Task: estimate the DFT-PBEsol result for Co2NiCu (P21/m) (+3% uniaxial strain along [100]).
Answer: density of states N(E) averaged over approximately EF ± 0.2 eV 1.082 states/eV per atom, spin polarisation in the vicinity of the Fermi level -68.52 %, largest on-site spin moment 1.674 μ_B, strain energy per atom 7.446 meV per atom and uniaxial tensile stress (negative in compression) 7.303 GPa